Calculated properties

1. α-zirconium nitride chloride, free-standing 2D crystal, 1 monolayer: DFT-LDA ionization potential (IP) 6.75 eV